DFT results

Ga₂BP₃ in P3m1, -1.2% uniaxial strain along [0001] by PET-OMat-S (machine-learned potential) -> energy relative to the unstrained cell 1.644 meV/atom, uniaxial stress, positive in tension -2.467 GPa